First-principles data

Calculations on HfCp(NMe2)3 adsorbed on Ru(0001), with a quarter layer of O in hcp hollows (2×2) (undissociated, 0.99 molecules/nm²) with rev-vdW-DF2 (remark: not checked against measurements) yield a ΔE_ads (negative means binding) of -1.76 eV.

Calculations on AlCl₃ adsorbed at the hydroxylated (111) facet of bixbyite-structured In₂O₃ bearing 3.4 bridging OH groups per nm² (undissociated, 0.56 molecules/nm²) with RPA+rSE@PBEsol//r2SCAN+rVV10 (remark: not checked against measurements; counts from the monomer, though the vapour can be largely dimers; at best metastable, as a reacted form is lower in r2SCAN+rVV10) yield a ΔE_ads (negative means binding) of -3.06 eV.

Calculations on CO/hydroxylated m-HfO₂(001), bridging OH density 7.6 nm⁻² (undissociated, 0.95 molecules/nm²) with r2SCAN+rVV10 (remark: not checked against measurements) yield a ΔE_ads (negative means binding) of -0.46 eV.

Calculations on SnEt4 adsorbed on α-cristobalite SiO2(101) with 4.9 single silanols per nm² (undissociated, 0.61 molecules/nm²) with HSE06-D3//r2SCAN+rVV10 (remark: the same calculation in r2SCAN+rVV10 missed its lab check) yield a ΔE_ads (negative means binding) of -0.76 eV.

With RPBE-D3//r2SCAN+rVV10, we obtain for atomic H adsorbed on Ge(100)-(2×1), with one OH and one H on each dimer, and every OH on the same side of the row (adsorbate surface density 0.78 × 10¹⁸ m⁻²) (remark: not checked against measurements; at best metastable, as a reacted form is lower in r2SCAN+rVV10; a bond of the surface opens) a ΔE_ads (negative means binding) of -1.53 eV and an energy of adsorption from half an isolated H₂ molecule of 0.76 eV.

Calculations on I2 adsorbed on the hydroxylated α-Al₂O₃ (0001) surface (15.3 bridging OH nm⁻²) (undissociated, 0.73 molecules/nm²) with ωB97M-V//r2SCAN+rVV10 (remark: not checked against measurements) yield a ΔE_ads (negative means binding) of -0.65 eV.

Calculations on Al(EtCp)(CH3)2 adsorbed on Al-terminated RuAl(100) with r2SCAN+rVV10//rev-vdW-DF2 (remark: the same calculation in rev-vdW-DF2 missed its lab check) yield a binding energy to the surface (negative if bound) of -1.74 eV and a ΔEf (vs. Al(s), CH₄(g), H₂(g)) of 7.46 eV.

Calculations on adsorbed NH₃ on Mo(110) with preadsorbed Br at 6.2 atoms/nm² (lateral cell area: 1.12 nm²) with r2SCAN+rVV10//rev-vdW-DF2 (remark: the same calculation in rev-vdW-DF2 missed its lab check on clean surfaces) yield a binding energy to the surface (negative if bound) of -1.21 eV and a shift in adsorption energy vs. the clean surface (positive if weaker) of 0.00 eV.

With HSE06-D3//r2SCAN+rVV10, we obtain for Ti(OMe)4 adsorbed on Si(100)-(2×1), with one H on each dimer atom (undissociated, 0.85 molecules/nm²) (remark: not checked against measurements; counts from the monomer, though the vapour can be largely dimers) a ΔE_ads (negative means binding) of -0.64 eV.

With r2SCAN+rVV10 in VASP, we obtain for pyrrole adsorbed on bare cubic TaN(100), distorted (coverage 0.65 per nm², intact) (remark: this method missed its lab check; the thin slab distorts; the surface is metastable, as it has a lower form) a ΔE_ads (negative means binding) of -2.04 eV.

Calculations on BH2Cl adsorbed on Co(0001) with rev-vdW-DF2 (remark: this method missed its lab check) yield a binding energy to the surface (negative if bound) of -2.02 eV and a ΔEf (vs. BH₃(g), HCl(g), H₂(g)) of -2.97 eV.

With RPBE-D3//r2SCAN+rVV10, we obtain for O2 adsorbed on Si0.5Ge0.5(100), with OH on each dimer's Si and H on its Ge, on alternate sides of the row (coverage 0.82 per nm², intact) (remark: not checked against measurements; the gap nearly closes, so it's sensitive to the cell and method; one random arrangement of the alloy; at best metastable, as a reacted form is lower in r2SCAN+rVV10; a bond of the surface opens) a ΔE_ads (negative means binding) of -0.36 eV.

With optB88-vdW//rev-vdW-DF2, we obtain for CpH* on Al₃Sc(111) (Al/Sc termination) (remark: the same calculation in rev-vdW-DF2 missed its lab check) a binding energy to the surface (negative if bound) of -1.20 eV and a formation energy relative to CH₄(g) and H₂(g) of 4.77 eV.

With rev-vdW-DF2, we obtain for Si₂Cl₆ adsorbate on PtSi(011) with Si termination, indexed with axes b < a < c (remark: this method missed its lab check) a binding energy to the surface (negative if bound) of -0.51 eV and a ΔEf (vs. HCl(g), SiH₄(g), H₂(g)) of -5.25 eV.

With rev-vdW-DF2//r2SCAN+rVV10, we obtain for pyridine adsorbed on bare rutile TiO2(110) (coverage 0.87 per nm², intact) (remark: depends on the slab's thickness) a ΔE_ads (negative means binding) of -1.35 eV.

Calculations on CH3 adsorbed on Co/Si-terminated CoSi2(110) with RPBE//rev-vdW-DF2 (remark: the same calculation in rev-vdW-DF2 missed its lab check) yield a binding energy to the surface (negative if bound) of -1.82 eV and a formation energy relative to CH₄(g) and H₂(g) of 0.56 eV.